[r2SCAN meta-GGA] W₂FeB₂ (No. 127), (110) slab, top layer W, then 2 Fe and, on the other side, top layer B, then W₂B₂: mean E_surf = 3.52 J/m^2, average of the principal surface stresses (mean of both faces, tension positive) = 3.8 N/m
[r2SCAN+U+rVV10] Cs₃CoBr₅ (No. 140), (110) slab, top layer Cs₂Br₂, then Cs and, on the other side, top layer Cs, then 2 Br: mean E_surf = 0.25 J/m^2, energy of filled surface states above the top of the valence band = 0.31 eV, average of the principal surface stresses (mean of both faces, tension positive) = 0.1 N/m
[r2SCAN meta-GGA] RuB (P-6m2), (10-11) surface, ending in half a plane of B over Ru: mean E_surf = 3.00 J/m^2, average of the principal surface stresses (mean of both faces, tension positive) = 2.8 N/m
[r2SCAN meta-GGA] Ba2LaRuO6 (R-3), (01-12) surface, ending in O over 2 Ba and, on the other side, ending in 2 O over LaRu: mean E_surf = 0.92 J/m^2, average of the principal surface stresses (mean of both faces, tension positive) = 1.1 N/m
[r2SCAN meta-GGA] PtSi₃P₂ (No. 1), (014) slab, top layer PtSi₃P₂, then PtSi₃P₂: mean E_surf = 1.58 J/m^2, average of the principal surface stresses (mean of both faces, tension positive) = 0.3 N/m
[r2SCAN meta-GGA] Th₃In₅ (No. 63), (001) slab, top layer In, then 2 Th and, on the other side, top layer ThIn₃, then In: mean E_surf = 1.22 J/m^2, average of the principal surface stresses (mean of both faces, tension positive) = 1.8 N/m
[r2SCAN meta-GGA] SrPt₂Sb₂ (No. 129), (001) slab, top layer Sr, then Sb and, on the other side, top layer Pt, then 2 Sb: mean E_surf = 0.96 J/m^2, average of the principal surface stresses (mean of both faces, tension positive) = -0.6 N/m
[r2SCAN meta-GGA] Ca₅Bi₃O₁₂ (No. 189), (0001) slab, top layer BiO₂ (out of Bi₃O₆), then Ca₅O₆ and, on the other side, top layer Bi₂O₄ (out of Bi₃O₆), then Ca₅O₆: mean E_surf = 0.99 J/m^2, average of the principal surface stresses (mean of both faces, tension positive) = 0.7 N/m
[r2SCAN+rVV10] CdIn₂GeAs₄ (No. 121), (110) slab, top layer As, then 2 In and, on the other side, top layer CdGeAs₂, then As: mean E_surf = 0.70 J/m^2, average of the principal surface stresses (mean of both faces, tension positive) = 0.6 N/m
[r2SCAN meta-GGA] Ba₃MoO₆ (No. 12), (11-1) slab, top layer O, then BaMoO₂ and, on the other side, top layer O, then Ba: mean E_surf = 0.57 J/m^2, average of the principal surface stresses (mean of both faces, tension positive) = 0.4 N/m
[r2SCAN meta-GGA] HfZr3O (Pm-3m), (110) surface, ending in 2 Zr over HfZrO and, on the other side, ending in HfZrO over 2 Zr: mean E_surf = 2.08 J/m^2, average of the principal surface stresses (mean of both faces, tension positive) = 1.7 N/m
[r2SCAN meta-GGA] Sc₂PdAg (No. 123), (100) slab, top layer 2 Sc, then PdAg and, on the other side, top layer PdAg, then 2 Sc: mean E_surf = 1.49 J/m^2, average of the principal surface stresses (mean of both faces, tension positive) = 0.9 N/m
[r2SCAN meta-GGA] YScCu₂As₄ (No. 99), (100) slab, top layer ScCuAs₂, then YCuAs₂ and, on the other side, top layer YCuAs₂, then ScCuAs₂: mean E_surf = 1.22 J/m^2, average of the principal surface stresses (mean of both faces, tension positive) = 0.8 N/m
[r2SCAN meta-GGA] LaScNi₂Ga₂ (No. 164), (10-11) slab, top layer Sc, then Ni and, on the other side, top layer Ni, then Ga: mean E_surf = 1.34 J/m^2, average of the principal surface stresses (mean of both faces, tension positive) = 0.4 N/m
[r2SCAN meta-GGA] CsCl-type LaAg (Pm-3m), (100) surface, ending in La over Ag and, on the other side, ending in Ag over La: mean E_surf = 1.04 J/m^2, average of the principal surface stresses (mean of both faces, tension positive) = 0.5 N/m
[r2SCAN meta-GGA] CuNiCr₄Se₈ (No. 216), (111) slab, top layer Cr, then Cu and, on the other side, top layer Ni, then 3 Se: mean E_surf = 0.76 J/m^2, average of the principal surface stresses (mean of both faces, tension positive) = 0.1 N/m
[r2SCAN meta-GGA] Ba2PdPtIn4 (Amm2), (001) surface, ending in Ba over 2 In and Pd and, on the other side, ending in Ba over 2 In and Pt: mean E_surf = 0.60 J/m^2, average of the principal surface stresses (mean of both faces, tension positive) = 0.7 N/m
[r2SCAN meta-GGA] Ho₃Mn₃Ga₂Si (No. 189), (10-10) slab, top layer half a layer of Ho, then Ho, Ga and Mn and, on the other side, top layer half a layer of Ho, then Ga and Mn: mean E_surf = 1.67 J/m^2, average of the principal surface stresses (mean of both faces, tension positive) = 1.2 N/m
[r2SCAN meta-GGA] FeIr₃ (No. 221), (100) slab, top layer 2 Ir, then FeIr and, on the other side, top layer FeIr, then 2 Ir: mean E_surf = 2.97 J/m^2, average of the principal surface stresses (mean of both faces, tension positive) = 3.3 N/m
[r2SCAN meta-GGA] YMg₄Cu (No. 65), (110) slab, top layer Mg, then Mg and Mg and, on the other side, top layer Mg, then Mg, Mg, Mg and Mg: mean E_surf = 0.87 J/m^2, average of the principal surface stresses (mean of both faces, tension positive) = 0.3 N/m
[r2SCAN meta-GGA] ScZr₅N₄ (No. 12), (001) slab, top layer Zr, then N and Zr and, on the other side, top layer Zr, then Zr and N: mean E_surf = 2.17 J/m^2, average of the principal surface stresses (mean of both faces, tension positive) = 1.4 N/m
[r2SCAN meta-GGA] BaY₂PtO₅ (No. 127), (100) slab, top layer Y, then 2 O: mean E_surf = 1.59 J/m^2, lowest empty surface level below the bottom of the conduction band = 1.13 eV, average of the principal surface stresses (mean of both faces, tension positive) = 0.4 N/m
[r2SCAN meta-GGA] CdSnGeAsP (P1), (010) surface, ending in Ge over SnP and, on the other side, ending in Cd over As: mean E_surf = 0.68 J/m^2, average of the principal surface stresses (mean of both faces, tension positive) = -0.1 N/m
[r2SCAN meta-GGA] ScCuGe (No. 189), (10-10) slab, top layer ScCuGe, then Cu and, on the other side, top layer Cu, then Ge: mean E_surf = 1.75 J/m^2, average of the principal surface stresses (mean of both faces, tension positive) = 0.9 N/m